Calculated properties

OH- and NH-terminated β-Si$_{3}$N$_{4}$(0001) (6.0 OH/nm², 6.0 NH/nm²), reaction O-H* + HfCp(OMe)3 → O-Hf(OMe)3* + CpH (HfCp(OMe)3 = (cyclopentadienyl)trimethoxohafnium), slab cell with a surface area of 1.50 nm² / optB88-vdW//r²SCAN+rVV10 (remark: not checked against measurements; the slab has a lower form) / reaction energy (from the separated reactants to the adsorbed products): -1.09 eV / reaction energy (from the separated reactants to the separated products): -0.65 eV / reaction energy (from the separated reactants to the separated products, with the surface annealed): -0.81 eV / desorption energy of the gaseous product: 0.44 eV
SiO$_{2}$ on 4H-SiC(0001) and (000-1), Si atom (bonded to 4 O at 1.58 to 1.89 Å; 3.2 Å from the defect's centre; 2.3 Å into the amorphous SiO2 from the interface at the C face (000-1) of 4H-SiC) at an O vacancy (charge +2; 3.8 Å into the amorphous SiO2 from the interface at the C face (000-1) of 4H-SiC) in a stack / HSE06 ΔSCF (remark: atoms' shifts narrowly missed their lab check; one small model of the interface; atoms move off their sites; the frozen core made Si's shifts 12% too large in test molecules) / core-level Si 2p binding-energy shift (relative to the same atom without the defect): 1.82 eV
an isolated pair of neutral Be and Nb atoms, lowest electronic state found / scalar-relativistic r²SCAN / highest occupied orbital energy (1.4 Å apart): -4.75 eV / highest occupied orbital energy (1.5 Å apart): -4.78 eV / highest occupied orbital energy (1.6 Å apart): -4.46 eV / highest occupied orbital energy (1.8 Å apart): -3.68 eV / highest occupied orbital energy (2 Å apart): -3.53 eV / highest occupied orbital energy (2.2 Å apart): -3.46 eV
gaseous TiCp(NH2), name: amido(cyclopentadienyl)titanium / ωB97M-V//ωB97X-D3(BJ) / ground-state spin multiplicity: 3
low-density non-crystalline InGaZnO$_{4}$ (mass density 4.75 g/cm³), O atom (bonded to 1 In, 1 Ga and 1 Zn at 1.83 to 2.09 Å) (the higher in coupling of 2 such), quenched structure 7, no defects / r²SCAN with semicore states (remark: such values missed their lab check; a learned potential made the glass) / quadrupole coupling C_Q of ¹⁷O: 5.16 MHz
neutral Ni atom interacting with a neutral Te atom in vacuum, screened-to-unscreened ratio of the internuclear potential, for the lowest state found / scalar-relativistic r²SCAN (remark: not checked against measurements) / screening function (1.3 Å apart): 0.00231 / screening function (1.4 Å apart): 0.00149 / screening function (1.5 Å apart): 0.000917 / screening function (1.6 Å apart): 0.000507 / screening function (1.8 Å apart): 1.18e-05 / screening function (2 Å apart): -0.000224
Si(111), with one H on each top Si atom, etch step (*Si)3SiH + HF(g) + H2O(g) → (*Si)3SiF + H2(g) + H2O(g) (HF replacing H, with H2O as the proton's relay), 1.15 nm² cell / ωB97M-V//r²SCAN+rVV10 with a CCSD(T) cluster correction (remark: r2SCAN+rVV10 missed its lab check on barriers) / activation barrier (from the adsorbed state): 1.52 eV / transition-state energy (relative to the separated reactants): 0.93 eV / reverse barrier (from the adsorbed products): 2.11 eV
wurtzite AlN (P63mc), Mn on Al's site, neutral, 4 unpaired electrons, averaged over directions / HSE06 (partly with r²SCAN force constants) + T-matrix and Boltzmann transport (remark: the same calculation in r2SCAN missed its lab check; leaves out scattering by the defect's spin or reorientation) / threshold defect concentration (lowering the lattice thermal conductivity at 300 K by 10%): 4.1e+18 cm⁻³ / threshold defect concentration (lowering the lattice thermal conductivity at 300 K by 50%): 6.9e+19 cm⁻³